{"compound": "MnO6Pt3", "space_group": "Cmmm, #65", "method": "r2SCAN+U", "electron mass (along c) [m_e]": 1.6, "electron mass (along a) [m_e]": 3.1, "electron mass (along b) [m_e]": 4.6}
{"compound": "AgGa5Se8", "space_group": "C2", "method": "DFT-r2SCAN", "mean electron mass [electron masses]": 0.19}
{"compound": "La2PtSe", "space_group": "P63/mmc, #194", "method": "r2SCAN+rVV10", "electrons per atom (filled shells, La 5d)": 2.0, "band centre from the Fermi level (filled shells, La 5d) [eV]": -2.92, "electrons per atom (filled shells, La 4f)": 0.2, "band centre from the Fermi level (filled shells, La 4f) [eV]": -2.75, "electrons per atom (filled shells, Pt 5d)": 8.9, "band centre from the Fermi level (filled shells, Pt 5d) [eV]": -3.83}
{"compound": "B3Mn7", "space_group": "P63mc, #186", "method": "DFT-r2SCAN", "states at the Fermi level [per eV per atom]": 0.52}
{"compound": "CuPt2Zr", "space_group": "Pmmn, #59", "method": "DFT-r2SCAN", "interband ε2 (3 eV)": 19, "interband ε2 (5 eV)": 12}
{"compound": "In3PtRh2Y3", "space_group": "P-62m, #189", "method": "DFT-r2SCAN", "states at the Fermi level [per eV per atom]": 0.55}
{"compound": "Pd3V2", "space_group": "I4/mmm, #139", "method": "DFT-r2SCAN", "permittivity at 633 nm (ε1)": -4.6, "permittivity at 633 nm (ε2)": 24}
{"compound": "Al5HfPd4", "space_group": "P4/mmm, #123", "method": "DFT-r2SCAN", "unscreened plasma energy of free electrons [eV]": 5.54, "least unscreened plasma energy over polarisations [eV]": 4.96, "lowest plasmon [eV]": 17.99, "plasmonic quality −ε1/ε2 at 633 nm": 0.49, "sunlight absorbed by an opaque piece [%]": 35, "daylight through a 10 nm film [%]": 38}
{"compound": "RbTlCuI3", "space_group": "Cmcm", "method": "r2SCAN+rVV10", "mean Bader basin volume (Rb) [Å³]": 30.0, "mean Bader basin volume (Tl) [Å³]": 32.7, "mean Bader basin volume (Cu) [Å³]": 17.3, "mean Bader basin volume (I) [Å³]": 49.7}
{"compound": "Al2NbTi3", "space_group": "P-3m1, #164", "method": "DFT-r2SCAN", "nearest neighbours (Ti–Al) [Å]": 2.65, "nearest neighbours (Ti–Nb) [Å]": 2.74}
{"compound": "BaNiC2", "space_group": "Amm2", "method": "DFT-HSE06", "theoretical band gap [eV]": 0.86}
{"compound": "C2GaHf4Sn", "space_group": "P-6m2, #187", "method": "DFT-r2SCAN", "resistivity times mean free path along worst axis [×10⁻¹⁶ Ω m²]": 28.3}